Computed values

crystal	symmetry	case	theory	remark	result
O12 Tm6 U1	R-3	Zr at the Tm position	r2SCAN with HSE06 band edges	further charges may be stable; Its formation energy is below zero at every Fermi level, so either the crystal takes up this defect in bulk, or a competing phase that would limit it isn't listed	unpaired electrons outside 4f shells (charge +1) 0.00; unpaired electrons outside 4f shells (charge 0) 1
Gd4Ru6O19	I23	(211) surface, ending in O over RuO, 2 O (out of 3 O) and O	DFT-r2SCAN	-	work function 5.9 eV
Cd2 Hg1 S3	Cc	missing Hg atom	r2SCAN+rVV10 with HSE06 band edges	further charges may be stable	zero phonon line (electron capture at charge -1) 0.83 eV; relaxation energy (electron capture at charge -1) 0.48 eV; mean phonon energy (electron capture at charge -1) 16 meV; lower bound on the Huang Rhys factor (electron capture at charge -1) 29.8; classical barrier to nonradiative capture (electron capture at charge -1) 0.06 eV
K2NiF4-type calcium orthogermanate	-	Al at the Ge position	DFT-HSE06	further charges may be stable	transition level above valence band (0/-1) 0.64 eV; transition level below conduction band (0/-1) 4.44 eV